DFT (LDA) predicts that tetragonal (P42/nmc) ZrO2 with Ge on 6.25% of the cation sites (stress-free, one quasi-random Zr30Ge2O64 cell) (remark: not checked against measurements) has an orientationally averaged ε_∞ of 5.52. transition-state theory on optB88-vdW//r2SCAN+rVV10 predicts that the reaction SiMe2(nOct)(NMe2) → SiMe2(nOct)* + NMe2* (SiMe2(nOct)(NMe2) = (dimethylamino)dimethyl(octyl)silane) on bare Cu(111) (1.48 nm² cell, gas at 10 Pa) (remark: r2SCAN+rVV10 missed its lab check on sticking probabilities; crowded by its periodic images; with estimated vibrations) has a base-10 logarithm of the unimolecular rate constant from the adsorbed state in s⁻¹ at 250 °C of -5.7. r2SCAN+rVV10 gives the band of the Ge-O stretch of OH bonded to Ge (2 modes per cell) at the reacting site before the step O-H* + HfCl4 → O-HfCl3* + HCl on Ge(100)-(2×1):H,OH (one of each per dimer, OH at the same end of every dimer in a row) (cell area 1.3 nm²) (remark: not checked against measurements; this method's intensities are noisy on Si and Ge, and weak ones by twofold or more) an infrared intensity I_⊥ (per cell, field perpendicular to the surface plane) of 55 km/mol. rev-vdW-DF2 predicts that an isolated Ta adatom on the bare TiN(100) surface (remark: the same calculation in r2SCAN+rVV10 missed its lab check on metal adatoms; the program warned about an electronic state) has an energy change on adsorbing an isolated atom on the surface (negative if bound) of -4.366 eV. optB88-vdW on rev-vdW-DF2 geometries predicts that an ordered monolayer of the amine C10H6F17N (R-NH2 → RNH2*, R = 1H,1H,2H,2H-perfluorodecyl) on bare (001)-oriented monoclinic HfO2 surface (surface density 1.9 molecules per nm², 1 in each cell) (remark: this kind of calculation missed its lab check; such changes were mostly too negative) has a work function shift ΔΦ on coating (vacuum-level step, excluding band bending) of -0.65 eV. scalar-relativistic r2SCAN predicts that an isolated system of one neutral hydrogen atom and one neutral selenium atom (lowest electronic state identified) has a highest occupied orbital eigenvalue ε_H at 0.25 Å of -7.32 eV, a highest occupied orbital eigenvalue ε_H at 0.3 Å of -7.30 eV, a highest occupied orbital eigenvalue ε_H at 0.35 Å of -7.26 eV, a highest occupied orbital eigenvalue ε_H at 0.4 Å of -7.18 eV, a highest occupied orbital eigenvalue ε_H at 0.45 Å of -7.06 eV and a highest occupied orbital eigenvalue ε_H at 0.5 Å of -6.93 eV. transition-state theory on r2SCAN+rVV10 predicts that the reaction [C4H9S]* + Hf(NMe2)4 → NMe2* + [C4H9S]Hf(NMe2)3 (Hf(NMe2)4 = tetrakis(dimethylamido)hafnium) at a full inhibitor layer of butanethiol (bound by BuSH + OH* → C4H9S* + H2O; 3.0 per nm²) on hydroxylated (-111) surface of monoclinic ZrO2, with 4.5 bridging OH groups per nm² (1.33 nm² periodic slab, gas held at 10 Pa) (remark: not checked against measurements; in the adsorbed product the ligand only bridges to the surface; with estimated vibrations) has an Arrhenius desorption energy E_des of the gaseous product, T = 250 °C of 1.30 eV, a log10 of the prefactor of desorption of the gaseous product in s⁻¹ at 250 °C of 24.5 and a log10 of the rate coefficient for desorption of the gaseous product in s⁻¹ at 250 °C of 11.9. DFT (r2SCAN) predicts that F_C at the Si-core 90° Shockley partial in the basal plane of hexagonal SiC (space group P63mc) (4H polytype, Burgers vector 1/3⟨1-100⟩, line along ⟨11-20⟩, glide plane (0001), core structure: glide set, with the double-period reconstruction, one defect per 12.3 Å of line) has a nearest-neighbor distance of F in bulk, q = +1 of 1.79 Å and a q_Löwdin(F), bulk, defect charge +1 of -0.42 e. PBEsol on HSE06 geometries gives a C atom occupying a Si lattice site next to a Si monovacancy in quartz (SiO2) (space group P3221) (charge -3, spin 1/2, about C1 symmetry, nucleus: Si with 4 O at 1.60 to 1.62 Å, part of the defect, 4.0 Å from the atom with the most spin) (remark: HSE06, which gave the structure, may spread the hole too far) a net unpaired spin inside the atomic Voronoi polyhedron of 0.000 electrons. DFT-PBEsol gives La–Ga co-doped polar o-phase ZrO2 (Pca2_1) with La on 3.12% and Ga on 3.12% of cation sites, compensated by vacancies on 1.56% of O sites (at zero stress, one Zr30LaGaO63 SQS realization, spatially uniform switching, roles of polar and spacer layers exchanged) (remark: not checked against measurements) a ferroelectric switching barrier of 31.0 meV per formula unit, an energy of the switched state relative to the initial state, with the dopant sites unchanged of 16.3 meV per formula unit and a P_sp (half the switching charge along c) of 47.9 μC/cm². PBE0-D3(BJ)//ωB97X-D3(BJ) predicts that the gas-phase negative-ion formation process SbF + e⁻ → F + Sb⁻ (remark: not checked against measurements) has a reaction threshold energy from thermochemistry at 0 K of 3.02 eV. r2SCAN+rVV10 gives H2O2 adsorbed on bare Si0.5Ge0.5(100), with buckled dimers (p(2×2)) (coverage 0.82 per nm², intact) (remark: one random arrangement of the alloy; at best metastable, as a reacted form is lower in r2SCAN+rVV10) a net Bader charge of the adsorbate of -0.16 e and a vacuum level shift upon adsorption of -0.13 eV.